First-principles data

At the harmonic transition-state theory on optB88-vdW//rev-vdW-DF2 level, the reaction RuCp2* → Ru(cyclo[CCHCHCHCH])(Cp)* + H* on Al-terminated RuAl(100) precovered with 22.3 Ru per nm² (1.61 nm² surface supercell) (remark: the same calculation in rev-vdW-DF2 missed its lab check on clean surfaces' barriers; an adsorbate's ring lies on the surface, and has nearly left its metal; it may split as it lands; the program warned about an electronic state; the search may have missed a lower arrangement of the layer; may be too fast, as any rise to the separated fragments isn't counted) shows a log10(k1/s⁻¹), forward step, T = 200 °C of 3.1, a log10(k1/s⁻¹), forward step, T = 300 °C of 4.9 and a log10(k1/s⁻¹), forward step, T = 400 °C of 6.2. At the rev-vdW-DF2 level, the transition state for diffusion of H into the stepped Rh(211) surface (1.4 H atoms/nm², between its most stable site up to 2.15 Å deep and that 2.15 to 4.3 Å deep) shows a largest atomic displacement in the host lattice of 0.17 Å and an elastic energy of the host crystal of 0.34 eV.